Calculated properties

Within r²SCAN, half-Heusler TiFeSb is found to have a vibrational free energy at 50 K of 34 meV per atom, a vibrational free energy at 100 K of 31 meV per atom, a vibrational free energy at 200 K of 15 meV per atom, a vibrational free energy at 298 K of -11 meV per atom, a vibrational free energy at 600 K of -135 meV per atom and a vibrational free energy at 1000 K of -359 meV per atom. Within r²SCAN, Cd3ZnS4 [P-43m] is found to have a vibrational free energy at 50 K of 33 meV per atom, a vibrational free energy at 100 K of 28 meV per atom, a vibrational free energy at 200 K of 7 meV per atom, a vibrational free energy at 298 K of -24 meV per atom, a vibrational free energy at 600 K of -161 meV per atom and a vibrational free energy at 1000 K of -402 meV per atom. AgCuZnF6 [P-31c] was studied in r²SCAN, where its vibrational free energy at 50 K equals 45 meV per atom, its vibrational free energy at 100 K equals 42 meV per atom, its vibrational free energy at 200 K equals 28 meV per atom, its vibrational free energy at 298 K equals 4 meV per atom, its vibrational free energy at 600 K equals -108 meV per atom and its vibrational free energy at 1000 K equals -316 meV per atom. Within r²SCAN, LaYV2O8 [I-4m2] is found to have a vibrational free energy at 50 K of 70 meV per atom, a vibrational free energy at 100 K of 68 meV per atom, a vibrational free energy at 200 K of 58 meV per atom, a vibrational free energy at 298 K of 41 meV per atom, a vibrational free energy at 600 K of -48 meV per atom and a vibrational free energy at 1000 K of -220 meV per atom. Within r²SCAN, Ga3AlO6 [P-1] is found to have a vibrational free energy at 50 K of 78 meV per atom, a vibrational free energy at 100 K of 77 meV per atom, a vibrational free energy at 200 K of 71 meV per atom, a vibrational free energy at 298 K of 58 meV per atom, a vibrational free energy at 600 K of -14 meV per atom and a vibrational free energy at 1000 K of -164 meV per atom. Within r²SCAN+U, Cr2(PO4)I [P21/c] is found to have a vibrational free energy at 50 K of 75 meV per atom, a vibrational free energy at 100 K of 73 meV per atom, a vibrational free energy at 200 K of 61 meV per atom, a vibrational free energy at 298 K of 42 meV per atom, a vibrational free energy at 600 K of -50 meV per atom and a vibrational free energy at 1000 K of -225 meV per atom. Within r²SCAN+rVV10, BaZn2Sb2 [Pnma] is found to have a vibrational free energy at 50 K of 19 meV per atom, a vibrational free energy at 100 K of 12 meV per atom, a vibrational free energy at 200 K of -16 meV per atom, a vibrational free energy at 298 K of -56 meV per atom, a vibrational free energy at 600 K of -224 meV per atom and a vibrational free energy at 1000 K of -505 meV per atom. Within r²SCAN+U, NiCrO4·H2O [C2/c] is found to have a vibrational free energy at 50 K of 130 meV per atom, a vibrational free energy at 100 K of 129 meV per atom, a vibrational free energy at 200 K of 121 meV per atom, a vibrational free energy at 298 K of 108 meV per atom, a vibrational free energy at 600 K of 38 meV per atom and a vibrational free energy at 1000 K of -102 meV per atom.